{"formula": "Cu substituting for Ti at the Σ13 (510)[001] symmetric tilt grain boundary in rock-salt TiN", "case": "lowest-energy site, one solute atom per 0.91 nm²", "xc": "r²SCAN", "shortest Cu-N distance from the solute [Å]": 1.95, "Bader charge of the Cu solute [e]": 0.55, "Voronoi volume of the Cu solute [Å³]": 16.0}